Computed values

Formula	Functional	Remark	Reaction energy (each species adsorbed separately) [eV]
H-elimination step cyclo[C(CHCH2)CHCHCHCHCH]* → cyclo[C(CHCH)CHCHCHCHCH]* + H* on an Mo(321) slab	rev-vdW-DF2	not checked against measurements	-0.24
the reaction CHCHCHCHC* → CCHCHCHC* + H* on Ru(10-11)	RPBE//rev-vdW-DF2	not checked against measurements	-0.33